When a Zn atom (bonded to 5 O; to 4 O without the defect; 3.92 Å from the defect) at interstitial H (charge -1; as a hydroxyl; nearest metals Zn at 2.4 Å, Zn at 2.4 Å, Zn at 2.5 Å, In at 2.7 Å and Ga at 2.8 Å) in amorphous-phase InGaZnO4 is calculated with HSE06 on r2SCAN geometries (remark: such values missed their lab check; a learned potential made the glass; metals trap two of the electrons, and in HSE06 such forms are almost never as stable as charge +1; includes a lasting rearrangement of the glass), the ⁶⁷Zn quadrupole coupling constant (C_Q) is 27.0 MHz.